MgO8SnTa2 (Amm2, no. 38), -0.5% (010) biaxial strain
functional: r2SCAN0
theoretical band gap E_g: 4.66 eV

Al3Ga5N8 (Cm, no. 8), +2% strain applied along the [001] axis
functional: HSE06@PBE
theoretical lowest direct bandgap: 3.862 eV